## a free-standing (011) film of 3 cation layers cut from polar orthorhombic (Pca21) ZrO2, polar axis c, bare, faces named by its polarization as cut
one-shot HSE06 on r2SCAN+rVV10 orbitals and geometries results
remark: not checked against measurements; the film left that phase as it relaxed, and what it became depends on the search; the k-mesh can miss a band edge
ionization energy at the positive polar face: 6.98 eV
ionisation potential at the negatively polarised face: 8.32 eV
Eea (positively polarised face): 1.76 eV
electron affinity of the negative polar surface: 3.09 eV
theoretical bandgap (counting any surface states): 5.22 eV

## unsupported 6-cation-layer HfO₂ (1̄11) slab cleaved from the monoclinic P21/c phase, unpassivated, 44 Å² cell containing 1 Be_Hf and 1 oxygen vacancy, dopants in the second cation layer from the surface
one-shot HSE06 on r2SCAN+rVV10 orbitals and geometries results
remark: not checked against measurements; the k-mesh can miss a band edge
ionisation energy at the face closer to the dopants: 7.58 eV
ionisation energy of the far face: 7.59 eV
E_vac − E_CBM at the surface near the dopants: 2.36 eV
χ (surface far from the dopants): 2.38 eV
theoretical bandgap (counting any surface states): 5.21 eV

## nonpolar o-phase (Pbcn) HfO₂ (101) film with 3 layers of metal ions and vacuum on both sides, hkl relative to a 4.9 Å × 5.7 Å × 5.2 Å cell, unpassivated
r2SCAN+rVV10 results
remark: not checked against measurements; the film left that phase as it relaxed, and what it became depends on the search; the k-mesh can miss a band edge
ionization energy averaged over both surfaces: 7.08 eV
electron affinity averaged over both surfaces: 2.50 eV
theoretical bandgap (counting any surface states): 4.59 eV

## unsupported 6-cation-layer HfO₂ (1̄11) slab cleaved from the monoclinic P21/c phase, 2×1 cell, bare, doped with 1 Si for Hf per 87 Å² cell, dopants in the outermost cation layer
r2SCAN+rVV10 results
remark: not checked against measurements; the k-mesh can miss a band edge
ionisation energy at the face closer to the dopants: 7.29 eV
ionisation energy of the far face: 6.84 eV
E_vac − E_CBM at the surface near the dopants: 3.09 eV
χ (surface far from the dopants): 2.65 eV
theoretical bandgap (counting any surface states): 4.20 eV

## unsupported 5-cation-layer Hf₀.₅Zr₀.₅O₂ (111) slab cleaved from the monoclinic P21/c phase, hafnium and zirconium in alternating planes, 1 × (replacement of 3 O with 2 N) on each side per 49 Å² surface cell
one-shot HSE06 on r2SCAN+rVV10 orbitals and geometries results
remark: not checked against measurements; the k-mesh can miss a band edge
E_vac − E_VBM at the surface with the higher E_vac: 6.76 eV
IP (surface with the lower vacuum level): 6.67 eV
electron affinity of the surface with the higher vacuum level: 2.09 eV
E_vac − E_CBM on the side where the vacuum level is lower: 2.01 eV
theoretical bandgap (counting any surface states): 4.66 eV

## unsupported (110) nanosheet of 10 cation layers taken from cubic rock-salt MgO (Fm-3m), 2×2 surface unit cell, area 50 Å², HF adsorbed on both sides, 2 on each
r2SCAN+rVV10 results
remark: the same calculation in HSE06 missed its lab check; sensitive to the arrangement of H; the k-mesh can miss a band edge
mean bulk-based ionization potential (IP) of the top and bottom surfaces: 7.10 eV

## unsupported ultrathin film of rutile-phase TiO₂ (P42/mnm) consisting of 7 cation planes parallel to (001), clean surface
HSE06 on r2SCAN+rVV10 geometries results
remark: this method missed its lab check; the k-mesh can miss a band edge
mean bulk-based ionization potential (IP) of the top and bottom surfaces: 6.33 eV

## free-standing Al₂O₃(2̄01) (θ parent phase, C2/m, thickness of 6 cation layers), hkl relative to a 11.8 Å × 2.9 Å × 5.6 Å cell, unpassivated
HSE06 on r2SCAN+rVV10 geometries results
remark: not checked against measurements; the k-mesh can miss a band edge
ionization energy averaged over both surfaces: 8.78 eV
electron affinity averaged over both surfaces: 2.59 eV
theoretical bandgap (counting any surface states): 6.19 eV

## free-standing wurtzite (P6_3mc) AlN(101̄0) slab with 6 cation layers, both in-plane lattice parameters strained by -2%, bare faces
HSE06 on r2SCAN+rVV10 geometries results
remark: this method missed its lab check; the k-mesh can miss a band edge
mean bulk-based ionization potential (IP) of the top and bottom surfaces: 6.60 eV